Computed values

r²SCAN gives CuSb2PtO6 [R3] a density of states within about 0.2 eV of the Fermi level of 0.518 states/eV per atom.
r²SCAN gives Al2PtCo3Rh2 [Pmmm] a density of states within about 0.2 eV of the Fermi level of 0.450 states/eV per atom, a spin polarisation near the Fermi level of -50.58 % and a largest spin moment on one atom of 1.998 μB.
SCAN+rVV10 predicts that elemental phosphorus [Pm-3m] (at p = 10 GPa) has a density of states within about 0.2 eV of the Fermi level of 0.271 states/eV per atom and a mean Fermi velocity of 16.96 10⁵ m/s.
WC gives ordered Hf0.5Zr0.5Mn2 [F-43m] (noncoplanar tetrahedral spin state) a density of states within about 0.2 eV of the Fermi level of 1.698 states/eV per atom and a largest spin moment on one atom of 0.191 μB.
r²SCAN gives Cu7Al [Fm-3m] a density of states within about 0.2 eV of the Fermi level of 0.237 states/eV per atom.
HSE06 predicts that In2AgCo2Pd3 [R3m] has a density of states within about 0.2 eV of the Fermi level of 0.309 states/eV per atom, a spin polarisation near the Fermi level of -16.19 % and a largest spin moment on one atom of 2.570 μB.
LAK predicts that Ga3NiCo2 [P4/mmm] (-1.5% equibiaxial strain in (001)) has a density of states within about 0.2 eV of the Fermi level of 0.307 states/eV per atom.
PBEsol gives Sc4PAsBi2 [P2/m] a density of states within about 0.2 eV of the Fermi level of 0.369 states/eV per atom.
WC gives VHf3C3N [Cm] (in the unit cell of Ti3VC3N) a density of states within about 0.2 eV of the Fermi level of 0.216 states/eV per atom.
OFR2 gives W4C3 [R-3m] (in the unit cell of V4C3) a density of states within about 0.2 eV of the Fermi level of 0.412 states/eV per atom.
r²SCAN predicts that Bi5As4Te [Immm] (at p = 3 GPa) has a density of states within about 0.2 eV of the Fermi level of 0.339 states/eV per atom.
HSE06 gives Cu3Au-type InNi3 a density of states within about 0.2 eV of the Fermi level of 0.323 states/eV per atom, a spin polarisation near the Fermi level of -3.33 % and a largest spin moment on one atom of 0.570 μB.
HSE06 gives L12 Pd3Ti [Pm-3m] (-1.2% equibiaxial strain in (111)) (remark: doubtful: the average over energy may be far from the value at the Fermi level itself, and can even change the other way) a density of states within about 0.2 eV of the Fermi level of 0.291 states/eV per atom and a mean Fermi velocity of 3.235 10⁵ m/s.
HSE06 predicts that AlGa3BSb5 [R3m] has a density of states within about 0.2 eV of the Fermi level of 0.026 states/eV per atom.
PBEsol gives V3Co4Si [Pmmm] a density of states within about 0.2 eV of the Fermi level of 1.038 states/eV per atom, a spin polarisation near the Fermi level of 48.26 % and a largest spin moment on one atom of 1.351 μB.
PBEsol predicts that VZrS2Se2 [P-6m2] has a density of states within about 0.2 eV of the Fermi level of 0.473 states/eV per atom, a spin polarisation near the Fermi level of -34.82 % and a largest spin moment on one atom of 1.147 μB.
HSE06 predicts that Ga2Ni2Y [Fddd] has a density of states within about 0.2 eV of the Fermi level of 0.496 states/eV per atom.
WC gives cubic perovskite NbBaO3 [Pm-3m] (+1% equibiaxial strain in (111)) a density of states within about 0.2 eV of the Fermi level of 0.256 states/eV per atom.
r²SCAN gives PbGe3 [P-4m2] (+1% biaxial strain in the (110) plane, other dimensions held) a density of states within about 0.2 eV of the Fermi level of 0.089 states/eV per atom, an energy relative to the unstrained cell of 1.761 meV/atom and a mean in-plane stress, positive in tension of 1.183 GPa.
TM predicts that Rh2Ru2WNb [Imm2] (in the unit cell of NbWRu2Co2) has a density of states within about 0.2 eV of the Fermi level of 1.143 states/eV per atom.
PBEsol predicts that Hf2Ir2CoNiAl2 [P-4m2] (+2% uniaxial strain along [100], other dimensions held) has a density of states within about 0.2 eV of the Fermi level of 0.496 states/eV per atom, a spin polarisation near the Fermi level of 20.48 %, a largest spin moment on one atom of 1.019 μB, an energy relative to the unstrained cell of 5.484 meV/atom and a uniaxial stress, positive in tension of 5.963 GPa.
WC predicts that Cu2ZnO3 [Cmmm] has a density of states within about 0.2 eV of the Fermi level of 0.359 states/eV per atom.
HSE06 gives Hf2CS [P6_3/mmc] (in the unit cell of Hf2CSe) a density of states within about 0.2 eV of the Fermi level of 0.147 states/eV per atom.
MS2 gives ThCr2Si2-type Rh2BaAs2 (+2% strain along [001], no Poisson relaxation) a density of states within about 0.2 eV of the Fermi level of 0.582 states/eV per atom.